Calculated properties

r²SCAN predicts that interstitial Pt in MoN (Pnma) (remark: not checked against measurements; the perfect host can distort, which makes this less sure; it pushes an atom of N off its site) has a solution energy (against bulk Pt) of 8.10 eV.
r²SCAN+rVV10 predicts that an isolated Co adatom on Pt(111) under 1.5% biaxial compressive strain (remark: this method missed its lab check on metal adatoms; the program warned about an electronic state) has an adsorption energy from the free atom (negative if bound) of -4.093 eV.
r²SCAN predicts that an ordered alloy with As on 1 of 16 Ru sites in Ru (P6_3/mmc) (Ru15As (P-6m2), uncharged cell, stretched in the [0001] direction with all other strains free to relax) (remark: run without spin, though a magnetic state lies lower at the highest stress) has a transverse strain (perpendicular to the load and to [2-1-10], at 1% tensile strain) of -0.3 %, a transverse strain (perpendicular to the load and to [2-1-10], at 2.5% tensile strain) of -0.6 %, a transverse strain (perpendicular to the load and to [2-1-10], at 5% tensile strain) of -1.1 %, a transverse strain (perpendicular to the load and to [2-1-10], at 7.5% tensile strain) of -1.6 %, a transverse strain (perpendicular to the load and to [2-1-10], at 8.8% tensile strain) of -1.8 % and a transverse strain (perpendicular to the load and to [2-1-10], at 10% tensile strain) of -2.0 %.
r²SCAN predicts that Ti on Ga's site at the Ga core of the Lomer edge dislocation in GaAs (F-43m) (Burgers vector 1/2⟨110⟩, line along ⟨110⟩, glide plane (001), core structure: 5/7 ring, one defect per 16.0 Å of line) (remark: the crystal between the cell's cores is strongly sheared) has a distance from Ti to its nearest atom (in the bulk, charge 0) of 2.51 Å, a Löwdin charge of Ti (in the bulk, charge 0) of 0.92 e, a Hirshfeld moment of Ti (in the bulk, charge 0) of 0.88 μB and a relaxation volume (in the bulk, charge 0) of 5.9 Å³.
DD-PBE0 on HSE06 geometries gives a pair made of an O monovacancy and Ga replacing Al (V_O–Ga_Al) in alpha-Al2O3 (charge +1, spin 1/2, about C1 symmetry, nucleus: O with 3 Al at 1.86 to 1.97 Å and 1 Ga at 1.90 Å, 1.9 Å from the atom with the most spin) (remark: this charge is never the stable one) an isotropic ¹⁷O hyperfine coupling a of -20.7 MHz, an axial ¹⁷O hyperfine coupling b (A∥ = a + 2b) of -5.93 MHz and a net spin on the atom (in its Voronoi cell) of 0.035 electrons.
HISS gives C on O's site with added H near the interface of amorphous HfO2 on amorphous InGaZnO4 (0.9 Å into the amorphous InGaZnO4 from interface 1) (remark: one site in one model; shallow levels aren't counted; the passivant doesn't stay bonded at the defect; includes a wider rearrangement of the stack; its depth differs with its charge) a stable charge with the Fermi level at the VBM of amorphous InGaZnO4 of 7 e and a stable charge with the Fermi level at the CBM of amorphous InGaZnO4 of 3 e.
LAK with a full core hole on r²SCAN geometries predicts that an O atom (neighbours Ga at 1.91 Å (which has 5 O), Zn at 1.95 Å (4 O), Zn at 1.98 Å (4 O), In at 2.20 Å (6 O)) in amorphous In-Ga-Zn-O (In:Ga:Zn = 2:3:1) (undefected host, quenched structure no. 3, broadening width 1 eV, energies corrected to reproduce the experimental peak in ZnO) (remark: such values missed their lab check; a learned potential made the glass) has an onset of the O K-edge absorption (where the cross-section reaches 0.25 Mb) of 532.72 eV, a centroid of the O K-edge absorption (over 528 to 548 eV) of 538.55 eV and a peak energy of the O K-edge absorption (the only peak) of 535.4 eV.
TASK on r²SCAN+rVV10 geometries predicts that a shorted capacitor of tetragonal (P4mm) PbZr0.5Ti0.5O3 (001) between Au(001) electrodes (16 cation planes thick, ending in (Zr,Ti)O2 below and PbO above, ordered alloy, fcc Au strained to fit the film, abrupt single-domain model, polarized toward the top interface) (remark: the same calculation in HSE06 missed its lab check; sensitive to the k-mesh) has an electron barrier (interface that the polarization points away from) of 2.35 eV, an electron barrier (interface that the polarization points toward) of 1.04 eV, a hole barrier (interface that the polarization points away from) of 1.08 eV and a hole barrier (interface that the polarization points toward) of 2.38 eV.
transition-state theory on rev-vdW-DF2//r²SCAN+rVV10 gives the reaction H(g) + NH2* → NH* + H2(g) (abstraction by a radical) at a surface Si atom on otherwise H-covered 4H-SiC(0001) (a neighbouring Si bears H, 0.98 nm² cell) (remark: r2SCAN+rVV10 missed its lab check on barriers) a log10 of the rate of crossing the barrier in s⁻¹ (from the gas at 1 Torr, per free site, 1100 °C) of 3.8, a log10 of the rate of crossing the barrier in s⁻¹ (from the gas at 1 Torr, per free site, 1350 °C) of 4.0 and a log10 of the rate of crossing the barrier in s⁻¹ (from the gas at 1 Torr, per free site, 1600 °C) of 4.2.
transition-state theory on RPBE with r²SCAN+rVV10's prefactor predicts that a single Al adatom at a B-type step on Al(111) with Zn in every other edge site (remark: the same calculation in r2SCAN+rVV10 missed its lab check on barriers; the adatom is metastable, as it's lower once it enters or rearranges the surface; the added element's arrangement is assumed) has a rate per path of hopping along the step's foot (25 °C) of 1.2e+07 s⁻¹, a rate per path of hopping along the step's foot (100 °C) of 1.5e+08 s⁻¹, a rate per path of hopping along the step's foot (250 °C) of 2.7e+09 s⁻¹ and a rate per path of hopping along the step's foot (400 °C) of 1.3e+10 s⁻¹.
RPBE//rev-vdW-DF2 predicts that the reaction Al(dmap)I* → AlI* + dmap* on Al-terminated NiAl(100) (dmap: 1-dimethylamino-2-propoxide) (remark: the barrier may be far too high, as the path may not begin at the reactant's lowest pose; DFT didn't follow the whole path) has an activation barrier from the adsorbed reactant of 0.69 eV.
PBEsol on rescaled r²SCAN geometries predicts that an extra B atom in amorphous Ti35Al15N50 (mean over cells, without zero-point energy) (remark: not checked against measurements; the glass itself settled at a site, which makes this unsure; the glass itself settled at a saddle, which makes this unsure; a most stable site has a host atom moved to another place, and a lower one may have been missed; a site's energy may be too low, if the glass itself settled; a cell of the glass isn't fully settled; the settled glass's own saddles weren't calculated, which makes the barrier unsure; for H in metallic glasses such barriers are mostly above the measured ones; a learned potential made the glass) has an activation energy of diffusion of 3.07 eV.
r²SCAN predicts that an H atom (of a hydroxyl; nearest O at 0.966 and 2.19 Å; its O has Ga at 1.88 Å (which has 5 O), Zn at 2.09 Å (5 O)) at interstitial H (charge -1; as a hydroxyl; nearest metals Ga at 2.4 Å, Zn at 2.7 Å, Ga at 2.7 Å, Ga at 3.0 Å and Zn at 3.1 Å) in amorphous gallium zinc oxide with an atomic Ga:Zn ratio of 2:1 (remark: such values missed their lab check, which had only other elements; a learned potential made the glass; metals trap two of the electrons) has a quadrupole coupling C_Q of ²H of 0.297 MHz and a field-gradient asymmetry η of 0.03.
RPBE//rev-vdW-DF2 gives SiH3Cl* on Co/Si-terminated CoSi(100) bearing 3.2 pre-adsorbed N,N′-dimethylacetamidinate (Me-amd) ligands per nm² (1.56 nm² cell, Me-amd: N,N'-dimethylacetamidinate) (remark: the same calculation in rev-vdW-DF2 missed its lab check on clean surfaces; the surface itself rearranges; the layer rearranges into a higher form than its reference, and a lower one may exist; it may split as it lands; the layer has a lower arrangement that the search missed; the clean surface's cell may differ in width) a change in adsorption energy from the clean surface (positive if weaker) of 1.55 eV.
r²SCAN predicts that a free-standing 0.78 nm diameter [110] nanowire of AlSc (Pm-3m) (periodic Al6Sc6 cell of 12 atoms, current parallel to the wire, at 300 K) (remark: not checked against measurements; magnetic here, unlike the bulk, perhaps spuriously) has a ballistic conductance of 1.15 G₀, a ballistic conductance per cross-sectional area of 0.184 ×10¹⁵ S/m², a ratio to the bulk's ballistic conductance per area of 0.476, a ratio to the bulk's conductivity (at the same constant relaxation time) of 0.252 and a share of the ballistic conductance in the majority spin channel of 56 %.
r²SCAN+rVV10 predicts that a bilayer of GaSe-type GaInS2 (S-In-Ga-S from the bottom) on SnSe2 sliding from AbC AccA to AbC BaaB stacking (anion positions in capital letters, lowest plane first, strained to remove the lattice mismatch) (remark: not checked against measurements; the shear stress is rough) has a peak interlayer shear stress (out of AbC AccA stacking) of 301 MPa.
harmonic transition-state theory on RPBE//rev-vdW-DF2 gives the decomposition of surface-bound SiH2I2 to surface-bound SiHI2 and H on Si-terminated IrSi(011) (b < a < c) bearing an Si precoverage of 7.6 per nm² (supercell area of 1.57 nm²) (remark: the reactant is unbound in this method, so this means little) a log10 of the forward rate constant in s⁻¹ (200 °C) of 9.9, a log10 of the forward rate constant in s⁻¹ (300 °C) of 10.3 and a log10 of the forward rate constant in s⁻¹ (400 °C) of 10.6.
ωB97M-V/SMD//B3LYP-D4 with no outer waters predicts that the aqueous species Ru(C2H7NO)(OH)(H2O)4⁺ (octahedral, singlet, ligand bound by 1 amine N, protonated at alcohol O; ligand, in any protonation state: ethanolamine) has a Wiberg bond order from Ru to the ligand's amine N of 0.43, a Wiberg bond order from Ru to hydroxide of 0.41, a lowest Wiberg bond order from Ru to water of 0.23 and a highest Wiberg bond order from Ru to water of 0.29.
HSE06 on r²SCAN geometries predicts that an In atom (bonded to 5 O; to 6 O without the defect; 3.49 Å from the defect) at an O vacancy (charge +2; the missing O was bonded to 2 In and 2 Ga; nearest metals Ga at 2.3 Å, In at 2.3 Å, Ga at 2.4 Å, In at 2.6 Å and Ga at 3.4 Å) in amorphous indium gallium oxide with an atomic In:Ga ratio of 3:1 (remark: such values missed their lab check, which had only other elements; a learned potential made the glass; includes a lasting rearrangement of the glass) has a quadrupole coupling C_Q of ¹¹⁵In of 222 MHz.
HSE06 gives Ru interstitial inside the layer of free-standing monolayer 2H-WS2 (remark: the same atoms are lower as another defect; such sites, shapes and spins missed their lab check) a net spin moment (charge +1) of 1 μB, a distance from the Ru atom to its nearest neighbour, S (charge +1) of 2.20 Å, a Bader charge of the Ru atom (charge +1) of 0.25 e, a net spin moment (charge 0) of 2 μB, a distance from the Ru atom to its nearest neighbour, S (charge 0) of 2.21 Å and a Bader charge of the Ru atom (charge 0) of 0.26 e.
RPBE on r²SCAN geometries gives one impact of a neutral 25 eV Ar atom on bare MgO(100) slab (incident along the normal, on a line that passes 1.09 Å from O at the top and 1.11 Å from Mg at the top, slab at 0 K, at the moment of the greatest force on the projectile) (remark: not checked against measurements; one trajectory, not a mean) a potential energy (relative to the slab at rest and the projectile far away) of 12.13 eV.
r²SCAN predicts that GaN (F-43m) (fully relaxed (111)[11-2] shear deformation) has a strain normal to the plane (at 1.4% shear strain) of 0.0 %, a strain normal to the plane (at 3.5% shear strain) of 0.0 %, a strain normal to the plane (at 7% shear strain) of 0.0 %, a strain normal to the plane (at 10.5% shear strain) of -0.1 %, a strain normal to the plane (at 14% shear strain) of -0.2 % and a strain normal to the plane (at 17.5% shear strain) of -0.4 %.
r²SCAN gives a Cr interstitial (Cr_i) in ordered Mg0.125Zn0.875Se (F-43m) (ordered alloy) (remark: a lower state may be missing) a unpaired electrons (charge +2) of 4, a unpaired electrons (charge +1) of 5, a local moment on the Cr atom (charge +2, in its PAW sphere) of 3.41 μB and a local moment on the Cr atom (charge +1, in its PAW sphere) of 3.71 μB.
r²SCAN+rVV10 gives one Ar atom in non-crystalline LaAlO3 (at one cell's bottleneck, in a ring of 4 Al, 2 La and 6 O atoms, centred 1.13 Å from the nearest atom of the undisturbed glass, closest contact Ar to O 2.59 Å) (remark: not checked against measurements; a learned potential made the glass; bonds of the glass change; counted from a lower form of the glass; a structure isn't fully relaxed) a barrier to diffusion (highest point of the easiest path through the glass, relative to the lowest site) of 3.07 eV.